initially bare Mo(100), after adsorbing 7.6 F per nm², removal of one surface atom as MoF6(g), 0.79 nm² cell by RPBE//r2SCAN+rVV10 (remark: not checked against measurements; an upper bound; r2SCAN+rVV10's magnetism here may be an artefact) -> removal energy of the most easily removed site found, with surface species providing any ligands 7.11 eV